DFT results

Q: What does rev-vdW-DF2 give for adsorbed C2 on the Ni-terminated (100) surface of δ-Ni2Si (axis convention b < a < c)?
A: The q_ads (Bader) is -1.21 e, the adsorbate-induced work function change, one adsorbate per 1.05 nm² is 0.20 eV and the maximum harmonic vibrational wavenumber of the adsorbate is 1368 cm^-1.

Task: estimate the transition-state theory with Eckart tunneling on r2SCAN-D4//ωB97X-D3(BJ) result for the gas-phase protolysis WH2Cp2 + HCl → WH2CpCl + CpH (remark: the same calculation in ωB97M-V missed its lab check on rates; a far lower saddle may exist).
Answer: base-10 logarithm of the limiting high-pressure rate constant k∞ in cm³ molecule⁻¹ s⁻¹ at 100 °C -26.7, base-10 logarithm of the limiting high-pressure rate constant k∞ in cm³ molecule⁻¹ s⁻¹ at 200 °C -23.8, base-10 logarithm of the limiting high-pressure rate constant k∞ in cm³ molecule⁻¹ s⁻¹ at 300 °C -21.9 and base-10 logarithm of the limiting high-pressure rate constant k∞ in cm³ molecule⁻¹ s⁻¹ at 400 °C -20.6

Q: What does RPBE give for substitutional Sc in Mo (space group Im-3m) (remark: the same calculation in PBEsol missed its lab check)?
A: The defect relaxation volume is 3.3 Å^3, the biaxial strain coefficient of the formation energy, (110) plane, tensile strain positive is -56 meV/% and the strain derivative of the defect formation energy under uniaxial tension along [100] is -25 meV/%.

Q: What does r2SCAN meta-GGA give for an O atom (bonded to 3 In and 1 Zn; 3.26 Å from the defect) at interstitial H (charge +1; as a hydroxyl; nearest metals In at 2.3 Å, Zn at 2.4 Å, Zn at 2.4 Å, Ga at 2.7 Å and In at 2.8 Å) in amorphous InGaZnO4 (cooled at 3 K/ps) (remark: such values missed their lab check; a learned potential made the glass; includes a lasting rearrangement of the glass; the sign means little, as η is near 1)?
A: The ¹⁷O quadrupolar coupling constant C_Q is -1.46 MHz and the electric-field-gradient (EFG) asymmetry η is 0.91.

Q: What does r2SCAN+rVV10 give for a single Rh adatom at an A step (with a square microfacet), with Ti in every second site of its edge, of Rh(111) (remark: this method missed its lab check on barriers; the program warned about an electronic state; the slab's magnetism may be an artefact; the added element's arrangement is assumed)?
A: The Ea for hopping along the step foot is 0.853 eV.

Q: What does r2SCAN+rVV10 give for the reaction N-Hf(NH2)2(NEtMe)* + NH3 → N-Hf(NH2)3* + HNEtMe (co-reactant's ligand exchange; following N-H* + Hf(NEtMe)4 → N-Hf(NEtMe)3* + HNEtMe and then N-Hf(NEtMe)3* + NH3 → N-Hf(NH2)(NEtMe)2* + HNEtMe and then N-Hf(NH2)(NEtMe)2* + NH3 → N-Hf(NH2)2(NEtMe)* + HNEtMe; the grafted Hf is bonded to one NH and one NH2 of the surface) on β-Si3N4(0001) terminated with 6.0 NH2 and 6.0 NH groups per nm² (1.50 nm² cell)?
A: The R(H-N) in the transition-state geometry, new bond is 1.29 Å, the R(Hf-N) in the transition-state geometry, new bond is 2.33 Å, the d(N–H) at the TS (bond cleaved) is 1.31 Å, the d(Hf–N) at the TS (bond cleaved) is 2.26 Å and the lower bound on the magnitude of the imaginary frequency at the transition state is 1166 cm^-1.

Q: What does transition-state theory on r2SCAN+rVV10 give for the reaction HfCl4 → HfCl3* + Cl* at a full inhibitor layer of trimethoxy(phenyl)silane (bound by SiPh(OMe)3 → SiC9H13O3* + ½ H2; 1.3 per nm²) on bare W(110) (1.48 nm² cell, gas at 10 Pa) (remark: not checked against measurements; with estimated vibrations)?
A: The lg(r_net / s⁻¹) per site, competing pathways excluded, T = 150 °C is 4.2, the lg(r_net / s⁻¹) per site, competing pathways excluded, T = 250 °C is 4.1 and the lg(r_net / s⁻¹) per site, competing pathways excluded, T = 350 °C is 4.1.

Q: What does a collision-limit estimate on ωB97M-V//PBE0-D3(BJ) give for the gas-phase reaction GaCl(OH)2 → GaCl(OH) + OH (remark: not checked against measurements)?
A: The upper bound on log10(k∞/s⁻¹) at 200 °C is -27.3, the upper bound on log10(k∞/s⁻¹) at 300 °C is -19.4 and the upper bound on log10(k∞/s⁻¹) at 400 °C is -13.8.

Q: What does HSE06 on r2SCAN+rVV10 geometries give for a 3-layer stack of InSe in AbbA CaaC AbbA stacking (sites lettered from the bottom, anions in capitals) (remark: not checked against measurements)?
A: The V_2 − V_1 (mean electrostatic potential at each layer's atoms, layers numbered from the bottom) is 12.6 mV and the V_3 − V_2 (mean electrostatic potential at each layer's atoms, layers numbered from the bottom) is -12.6 mV.

Task: estimate the optB88-vdW//r2SCAN+rVV10 result for the reaction InMe3 → InMe2* + Me* (InMe3 = trimethylindium) on amorphous Al2O3 with 7.2 OH/nm² (1.11 nm² cell) (remark: not checked against measurements; one patch of a glass that a learned potential made; the slab has a lower form).
Answer: annealed-surface reaction energy, separated reactants to adsorbed products -1.44 eV

Task: estimate the rev-vdW-DF2//r2SCAN+rVV10 result for atomic H adsorbed on bare Si(111), with adatoms and rest atoms (2×2) (coverage 0.65 per nm²) (remark: the same calculation in r2SCAN+rVV10 missed its lab check; the gap nearly closes, so it's sensitive to the cell and method).
Answer: adsorption energy, defined as E(adsorbate/surface) − E(surface) − E(free adsorbate) -3.15 eV and Ead referenced to 0.5 H2 -0.72 eV

Task: estimate the DD-r2SCAN result for a vacancy on the Hf sublattice in ordered Hf0.5Zr0.5O2 (space group Pc) (an ordered alloy, in its lowest form at each charge) (remark: not checked against measurements).
Answer: lowest of the three principal elastic dipole components, charge -4, Fermi level pinned to the VBM (positive = lattice dilation) 6.3 eV, elastic dipole tensor, middle principal component, q = -4, EF at VBM, positive if the defect expands the lattice 20.1 eV and largest eigenvalue of the defect force-dipole tensor at charge -4, with the Fermi level at the valence band edge (positive when the defect expands the lattice) 21.0 eV

Q: What does ωB97M-V without VV10//ωB97X-D3(BJ) give for gaseous Zr(NCO)4 (name: tetrakis(isocyanato)zirconium) (remark: not checked against measurements)?
A: The isotropic static electronic polarizability is 20.5 Å^3.

Task: estimate the PBE0-D3(BJ)/SMD//B3LYP-D4 result for the Si(OH)3-OB(OH)2 + HF2⁻ reaction in water (Si–O cleavage, borosilicate glass cluster model) (3 further explicit waters, etchant at 1 mol/L, associative path) (remark: this method missed its lab check).
Answer: Δ‡G at 25 °C (greatest increase from the reactants or any preceding local minimum) 39.6 kJ/mol and lg(k/s⁻¹) per bond from Eyring theory at 25 °C and c(etchant) = 1 mol/L 5.9

Task: estimate the r2SCAN meta-GGA result for the iridium adatom on a (010)-oriented, Ir/Si-terminated surface of MnP-structure IrSi (ideal cut) (remark: not checked against measurements; the perfect crystal would probably distort at 0 K; may include the magnetism of the slab's underside; uses lower magnetic states in which it wasn't relaxed; this ideal face wouldn't be stable in equilibrium; the crystal distorts easily, so it may depend on the cell; may not be converged with the cell's size).
Answer: 300 °C effective formation energy referred to the bulk crystal at stoichiometry -0.01 eV

Q: What does r2SCAN with HSE06 band edges give for Ru on Zr's site in monoclinic ZrO2 (space group P21/c) (remark: such peaks were too low in GaN)?
A: The photoluminescence peak energy for radiative recombination of a valence-band hole with the defect in charge state -1 is 2.16 eV.

Task: estimate the transition-state theory on optB88-vdW//r2SCAN+rVV10 result for (cyclopentadienyl)tris(dimethylamido)hafnium adsorbed on a full inhibitor layer of acetylacetone (enol) (bound by Hacac + OH* → C5H7O2* + H2O; 3.3 per nm²) on amorphous HfO2 with 6.7 OH/nm² (1.19 nm² cell) (remark: not checked against measurements; one patch of a glass that a learned potential made; with estimated vibrations).
Answer: log10 of the molecular desorption rate constant in s⁻¹ at 150 °C 8.6, log10 of the molecular desorption rate constant in s⁻¹ at 250 °C 10.6 and log10 of the molecular desorption rate constant in s⁻¹ at 350 °C 12.0

Q: What does rev-vdW-DF2 give for a single Fe atom adsorbed on graphene (remark: the same calculation in r2SCAN+rVV10 missed its lab check on metal adatoms; functionals disagree on its spin)?
A: The adsorption energy relative to the free atom (negative = bound) is -0.865 eV.

Task: estimate the ωB97M-V/SMD//B3LYP-D4 result for Si–N scission by HF2⁻(aq) in SiH2(NH2)-NHSiH3 (H-rich nitride/polysilazane cluster model) (3 further explicit waters, etchant at 1 mol/L, associative path) (remark: this method missed its lab check; probably overstates the barrier, as another protonated group would leave first; ωB97M-V's Si-N barriers are far below those from measured etch rates).
Answer: Δ‡G at 25 °C (greatest increase from the reactants or any preceding local minimum) 41.7 kJ/mol and lg(k/s⁻¹) per bond from Eyring theory at 25 °C and c(etchant) = 1 mol/L 5.5

Q: What does rev-vdW-DF2//r2SCAN+rVV10 give for Ti(OMe)4 adsorbed on amorphous SiO2 with 4.1 OH per nm² (coverage 0.69 per nm², intact) (remark: the same calculation in r2SCAN+rVV10 missed its lab check; one small patch, and a learned potential made the glass; counts from the monomer, though the vapour can be largely dimers; the surface is metastable, as it has a lower form)?
A: The adsorption energy, defined as E(adsorbate/surface) − E(surface) − E(free adsorbate) is -1.22 eV.

Task: estimate the ωB97M-V//ωB97X-D3(BJ) result for gaseous PtF (name: platinum monofluoride).
Answer: Pt 6s weight in the excess-electron MO of the relaxed anion 58 %, Pt 5d weight in the excess-electron MO of the relaxed anion 39 % and excess-electron orbital RMS radius (optimised anion) 1.6 Å

Q: What does ωB97X-D3(BJ) give for gaseous SnCl2Br2 (name: dibromodichlorotin)?
A: The center–ligand internuclear distance R(Sn–Cl) is 2.281 Å, the center–ligand internuclear distance R(Sn–Br) is 2.416 Å, the ∠Br–Sn–Br is 111 °, the smallest bromine–tin–chlorine angle is 109 °, the largest Br–Sn–Cl bond angle is 110 ° and the ∠Cl–Sn–Cl is 108 °.

Q: What does ωB97M-V//PBE0-D3(BJ) give for the gas-phase reaction Nb(NMe2)5 → NbH(NMe2)4 + MeN=CH2 (remark: not checked against measurements; the saddle lies below the separated products)?
A: The enthalpy of activation at 298 K (one step) is 146.5 kJ/mol, the single-step barrier height in Gibbs free energy at 298 K and 1 bar is 145 kJ/mol, the single-step barrier height in Gibbs free energy at 500 K and 1 bar is 145 kJ/mol and the single-step barrier height in Gibbs free energy at 700 K and 1 bar is 146 kJ/mol.

Task: estimate the rev-vdW-DF2 result for a stack of two identically oriented ZrSe2 monolayers in the AbC BcA arrangement (sites lettered from the bottom, anions in capitals) (remark: not checked against measurements).
Answer: valence band edge referenced to the upper vacuum level -5.710 eV and conduction-band minimum (CBM) measured from the upper-surface vacuum level -5.442 eV